Calculations on a C atom (in C13H17HfO; bonded to H, 2 C and Hf; one of 8 alike) of the adsorbed product of the step O-H* + Hf(MeCp)2Me(OMe) → O-Hf(MeCp)2(OMe)* + CH4 on hydroxylated α-cristobalite SiO2(101) (single silanols, 4.9 OH/nm²) (coverage 0.61 per nm²) with r2SCAN ΔSCF on r2SCAN+rVV10 geometries (remark: not checked against measurements; the product may have lower forms) yield a core-level C 1s binding-energy shift (relative to C bonded to H, 2 C and Hf in gaseous Hf(MeCp)2Me(OMe), a mean over 4 such atoms) of 0.35 eV, an initial-state part of the C 1s shift (relative to C bonded to H, 2 C and Hf in gaseous Hf(MeCp)2Me(OMe), a mean over 4 such atoms) of 0.89 eV and a final-state (screening) part of the C 1s shift (relative to C bonded to H, 2 C and Hf in gaseous Hf(MeCp)2Me(OMe), a mean over 4 such atoms) of -0.54 eV.

Calculations on a Nb atom occupying a Hf lattice site complexed with a S atom occupying an O lattice site in monoclinic hafnium(IV) oxide (P21/c) (charge -1, spin 1, on the O site with 3 Hf at a mean 2.08 Å, about C1 symmetry, nucleus: S with 1 Nb at 2.34 Å, 3 Hf at 2.37 to 3.06 Å and 1 O at 2.69 Å, part of the defect, 2.34 Å from the atom with the most spin) with HSE (remark: the isotropic part lacks core polarization) yield a ³³S A-tensor eigenvalue with the smallest absolute value of -4.61 MHz, a ³³S principal hyperfine coupling constant of intermediate magnitude of -5.26 MHz and a largest-magnitude principal value of the ³³S hyperfine tensor of -7.23 MHz.